DFT results

Task: estimate the HSE06 result for the (110) BaAu₂InSn surface (space group P4/nmm) (4.9 Å thick film).
Answer: WF 3.33 eV

Task: estimate the HISS result for the (100) Y₂InSn₂ surface (space group P4/mbm) (15.4 Å thick film).
Answer: WF 3.43 eV

Task: estimate the r²SCAN result for a (100)-oriented slab of Sr₂CoPtO₆ (thickness ≈ 8 Å, S substituted for the outermost O).
Answer: WF 6.07 eV

Q: What does LDA give for Sb substituting for Te in a sheet of Mo2SSe2Te (25% Sb) (remark: doubtful)?
A: The WF is 5.37 eV.

Q: What does HSE06 give for the (112̄0) ordered InP₀.₅As₀.₅ surface (space group P6̄m2) (7.7 Å thick film) (remark: doubtful)?
A: The WF is 5.69 eV.

Task: estimate the vdW-DF2 result for the (11-20) surface of Y4InSnC2 (space group P-6m2) (5.4 Å film).
Answer: WF 2.80 eV

Task: estimate the HISS result for the (100) Nb₂MnSi₂ surface (space group P4/mbm) (6.3 Å thick film) (remark: not the ground state).
Answer: WF 4.15 eV

Task: estimate the BEEF-vdW result for the (100) Pt₄Cu₅Al surface (space group P1̄) (8.4 Å thick film).
Answer: WF 5.06 eV

Q: What does r²SCAN give for the (110) PtZnIn surface (space group F4̄3m) (8.7 Å thick film)?
A: The WF is 4.35 eV.

Q: What does vdW-DF-C09 give for the (001) Ir₂Ni surface (space group I4/mmm) (21.6 Å thick film)?
A: The WF is 5.60 eV.

Q: What does r²SCAN give for the (001) surface of Pt2Ni5 (space group I4/mmm) (12.0 Å film)?
A: The WF is 5.56 eV.

Q: What does r²SCAN+D3(BJ) give for the (110) ZrPdIn₂ surface (space group P4/mmm) (4.5 Å thick film)?
A: The WF is 4.21 eV.

Q: What does r²SCAN+D3(BJ)+SOC give for the (101) surface of Ca3La4 (space group I4/mmm) (7.4 Å film)?
A: The WF is 2.83 eV.

Task: estimate the HISS result for an As dopant on a Te site (AsTe) (next to 2 Mn and 1 Ti) in a sheet of Ti₂MnTe₆ (1/18 substitution).
Answer: WF 5.35 eV

Task: estimate the PBEsol result for the (110) Mg₄ZnSn₃ surface (space group P4/mmm) (11.3 Å thick film).
Answer: WF 3.92 eV

Q: What does HISS give for the (110) Ti₅Rh₄Pd surface (space group P4/mmm) (8.2 Å thick film)?
A: The WF is 4.34 eV.